Calculations on vacancies created by randomly removing Si atoms in CoSi<sub>2</sub> (Fm-3m) (18% Si-site defects, equivalent to 12.1 in every 100 lattice sites, spins initialized ferromagnetically, lattice vibrations neglected, direction-averaged) with PBEsol + Kubo-Greenwood (remark: the true value may be far higher, owing to localization; the lattice partly rebuilt itself on relaxing; a cell changed shape, which a film might not allow; not fully relaxed) yield a residual resistivity ρ_↑ of the spin channel parallel to the initial magnetic moments of 530 μΩ·cm and a ρ<sub>0</sub>↓ (↓ = spin antiparallel to the starting moments) of 530 μΩ·cm.
Calculations on a random distribution of interstitial carbon in CoAl (Pm-3m) (defect-to-lattice-site ratio 11.8:100, initial spin moments aligned parallel, no thermal displacements, directional average) with r2SCAN + Kubo-Greenwood on PBEsol geometries (remark: not checked against measurements; a cell changed shape, which a film might not allow; not fully relaxed; this functional tends to overestimate metals' moments) yield a residual resistivity ρ_↑ of the spin channel parallel to the initial magnetic moments of 280 μΩ·cm and a ρ<sub>0</sub>↓ (↓ = spin antiparallel to the starting moments) of 440 μΩ·cm.
With PBEsol + Kubo-Greenwood, we obtain for randomly placed Al vacancies in Ni5Al3 (Cmmm) (6.2 per 100 lattice sites, or 17% of the Al sites, begun with parallel moments, atoms at rest, averaged over directions) (remark: the extrapolation to zero broadening is over 20% unsure) a residual resistivity ρ_↑ of the spin channel parallel to the initial magnetic moments of 150 μΩ·cm and a ρ<sub>0</sub>↓ (↓ = spin antiparallel to the starting moments) of 150 μΩ·cm.
With PBEsol + Kubo-Greenwood, we obtain for random substitution of aluminum by osmium in OsAl (Pm-3m) (12% Al-site defects, equivalent to 6.1 in every 100 lattice sites, spins initialized ferromagnetically, lattice vibrations neglected, direction-averaged) (remark: spin-orbit coupling, which is left out, would probably raise it; some moments ended antiparallel, which may not be the lowest order; relaxed without spin) a residual resistivity ρ_↑ of the spin channel parallel to the initial magnetic moments of 100 μΩ·cm and a ρ<sub>0</sub>↓ (↓ = spin antiparallel to the starting moments) of 96 μΩ·cm.